Calculated properties

Compound; Space group; Case; Method; Remark; Result
cadmium zinc telluride Cd₄Zn₃Te₇; No. 160; Ag_Cd center (site 1 of 4), 1/12 substitution; DFT (r2SCAN); -; "length of lattice vector a 4.478 Å; cell parameter along the c axis 77.66 Å; ⟨d⟩ from the doped site to its 4 NNs 2.743 Å; relative change in mean atomic volume -0.644 %"
hexagonal Mg₃BN₃; -; Ta_Mg center (3-fold site), 1/24 substitution; BEEF-vdW; doubtful: the moment doesn't fit the electron count, so bands are partly filled on this k-mesh; "total spin moment per cell 2.002 Bohr magnetons; maximum local spin moment 0.977 Bohr magnetons"
Fe-Pd-Cu compound FePd₂Cu; No. 139; (100) facet, t_film = 7.8 Å; DFT (r2SCAN); -; "DOS near E_F (about ±0.2 eV) 0.657 states/eV per atom; degree of spin polarisation around E_F -58.51 %; maximum local spin moment 3.502 Bohr magnetons"
indium selenide In₃Se₄; -; V_Se[0] center (6-fold site) in a sheet, simulation box of 28 atoms; r2SCAN+SOC; -; DOS near E_F (about ±0.4 eV) 0.141 states/eV per atom
NaLiZnO2; C2/m; -; MACE-MPA-0+D3(BJ) (machine-learned potential); doubtful: it relaxed to a cell whose proportions differ from the given one's by over 8%; compression modulus 76 GPa
stannite Cu₂ZnSiTe₄; -; Ni_Zn center, 1/4 substitution; DFT (r2SCAN); -; substitution energy 1.00 eV
magnesium titanium oxide MgTi₄O₈; No. 216; (001) facet, t_film = 12.6 Å; DFT (r2SCAN); -; "mean nearest-neighbour (NN) spacing 1.945 Å; film thickness t from the outermost nuclear positions 10.57 Å; minimum interatomic distance 1.847 Å"
Ba₂MgS₂I₂; No. 139; (100) facet, t_film = 12.4 Å; TM; -; E_vac − E_CBM 2.40 eV
W₆Se₃S; No. 38; -; rev-vdW-DF2; -; DOS near E_F (about ±0.4 eV) 0.787 states/eV per atom
Sc₄PS₄; No. 87; -; HSEsol; -; theoretical band gap 0.00 eV
barium zinc titanium selenide BaZnTiSe₄; No. 125; (101) facet, t_film = 9.6 Å; DFT (PBEsol); -; ionization energy 5.18 eV
Pd-Ag compound Pd₄Ag; No. 71; (001) facet, t_film = 6.9 Å; HISS; doubtful: it includes the strain energy of another functional's geometry; γ_surf 1.55 J m⁻²